Computed values

cubic Si(111)/orthorhombic Ca2SnO4(010) heterointerface; r2SCAN+rVV10 with HSE06 band edges; valence band offset of Si with respect to Ca2SnO4 2.68 eV; conduction band offset of Si with respect to Ca2SnO4 -0.682 eV
Fd-3m Si(110) on Cmcm La3TaO7(001); r2SCAN+rVV10 with HSE06 band edges; valence band offset of Si with respect to La3TaO7 3.29 eV; conduction band offset of Si with respect to La3TaO7 -0.522 eV
tetragonal YPO4(110)/rhombohedral CuInO2(01-12) heterointerface, lattice match 2; r2SCAN+rVV10 with HSE06 band edges; valence band offset of YPO4 with respect to CuInO2 -3.32 eV; conduction band offset of YPO4 with respect to CuInO2 2.86 eV
rhombohedral RbTmO2(10-14)/orthorhombic CsPbBr3(010) heterointerface; r2SCAN+rVV10 with HSE06 band edges (remark: 4f levels left out); valence band offset of RbTmO2 with respect to CsPbBr3 -0.938 eV; conduction band offset of RbTmO2 with respect to CsPbBr3 2.51 eV
orthorhombic CaSnO3(010)/orthorhombic CaTiO3(010) heterointerface; r2SCAN+rVV10 with HSE06 band edges; valence band offset of CaSnO3 with respect to CaTiO3 -0.354 eV; conduction band offset of CaSnO3 with respect to CaTiO3 -0.0728 eV
rhombohedral AlF3(10-11)/cubic CsHgF3(100) heterointerface, lattice match 2; r2SCAN+rVV10 with HSE06 band edges; valence band offset of AlF3 with respect to CsHgF3 -3.69 eV; conduction band offset of AlF3 with respect to CsHgF3 4.72 eV
cubic KBr(110)/orthorhombic Rb2S5(001) heterointerface, lattice match 2; r2SCAN+rVV10 with HSE06 band edges; valence band offset of KBr with respect to Rb2S5 -1.39 eV; conduction band offset of KBr with respect to Rb2S5 1.37 eV
cubic ZnS(110)/zircon-type HfSiO4(101) heterointerface; r2SCAN+rVV10 with HSE06 band edges; valence band offset of ZnS with respect to HfSiO4 2.21 eV; conduction band offset of ZnS with respect to HfSiO4 -1.67 eV
hexagonal BN(0001)/monoclinic In2Ge2O7(010) heterointerface; r2SCAN+rVV10 with HSE06 band edges; valence band offset of BN with respect to In2Ge2O7 0.890 eV; conduction band offset of BN with respect to In2Ge2O7 2.53 eV
cubic Rb2PtCl6(110)/cubic Cs2PtCl6(110) heterointerface, lattice match 2; r2SCAN+rVV10 with HSE06 band edges; valence band offset of Rb2PtCl6 with respect to Cs2PtCl6 0.0690 eV; conduction band offset of Rb2PtCl6 with respect to Cs2PtCl6 -0.0704 eV
cubic CaO(100)/monoclinic ZrO2(110) heterointerface, lattice match 2; r2SCAN+rVV10 with HSE06 band edges; valence band offset of CaO with respect to ZrO2 0.352 eV; conduction band offset of CaO with respect to ZrO2 0.462 eV
cubic ScPtSb(110)/cubic ScAuSn(110) heterointerface; r2SCAN+rVV10 with HSE06 band edges; valence band offset of ScPtSb with respect to ScAuSn -0.126 eV; conduction band offset of ScPtSb with respect to ScAuSn 0.495 eV
rhombohedral CdCl2(0001)/trigonal Ge2Sb2Te5(0001) heterointerface, lattice match 2; r2SCAN+rVV10 with HSE06 band edges; valence band offset of CdCl2 with respect to Ge2Sb2Te5 -4.15 eV; conduction band offset of CdCl2 with respect to Ge2Sb2Te5 0.379 eV
tetragonal ZnSiAs2(110)/tetragonal AlGaAs2(100) [zincblende (110)] heterointerface; r2SCAN+rVV10 with HSE06 band edges; valence band offset of ZnSiAs2 with respect to AlGaAs2 0.137 eV; conduction band offset of ZnSiAs2 with respect to AlGaAs2 0.0811 eV
tetragonal WO3(001)/orthorhombic CdP2(100) heterointerface; r2SCAN+rVV10 with HSE06 band edges; valence band offset of WO3 with respect to CdP2 -2.01 eV; conduction band offset of WO3 with respect to CdP2 -2.46 eV
P42/mnm GeO2(100) on F-43m GaN(100); r2SCAN+rVV10 with HSE06 band edges; valence band offset of GeO2 with respect to GaN -1.33 eV; conduction band offset of GeO2 with respect to GaN -0.589 eV
P63/mmc LaSeF(10-12) on F-43m SiC(110); r2SCAN+rVV10 with HSE06 band edges; valence band offset of LaSeF with respect to SiC -0.253 eV; conduction band offset of LaSeF with respect to SiC -0.0294 eV
P3221 SiO2(10-10) on Pnma SrCO3(100), fit 2; r2SCAN+rVV10 with HSE06 band edges; valence band offset of SiO2 with respect to SrCO3 -1.68 eV; conduction band offset of SiO2 with respect to SrCO3 -0.217 eV
Pna21 MgSiN2(010) on 4H SiC(11-20); r2SCAN+rVV10 with HSE06 band edges; valence band offset of MgSiN2 with respect to SiC -1.91 eV; conduction band offset of MgSiN2 with respect to SiC 0.540 eV
Fm-3m Li3Sb(100) on R-3m MgCN2(01-12); r2SCAN+rVV10 with HSE06 band edges; valence band offset of Li3Sb with respect to MgCN2 3.36 eV; conduction band offset of Li3Sb with respect to MgCN2 -0.640 eV
cubic perovskite RbCaF3(100)/rhombohedral BaSiF6(10-10) heterointerface; r2SCAN+rVV10 with HSE06 band edges; valence band offset of RbCaF3 with respect to BaSiF6 0.841 eV; conduction band offset of RbCaF3 with respect to BaSiF6 -0.757 eV
F-43m BeTe(110) on Cmcm BaPdS2(010); r2SCAN+rVV10 with HSE06 band edges; valence band offset of BeTe with respect to BaPdS2 1.03 eV; conduction band offset of BeTe with respect to BaPdS2 2.21 eV
R-3m RbHoSe2(10-14) on Cmc21 Si2N2O(100); r2SCAN+rVV10 with HSE06 band edges (remark: 4f levels left out); valence band offset of RbHoSe2 with respect to Si2N2O 2.61 eV; conduction band offset of RbHoSe2 with respect to Si2N2O -1.47 eV
cubic NaBr(100)/cubic SnF3(100) heterointerface; r2SCAN+rVV10 with HSE06 band edges; valence band offset of NaBr with respect to SnF3 0.937 eV; conduction band offset of NaBr with respect to SnF3 2.30 eV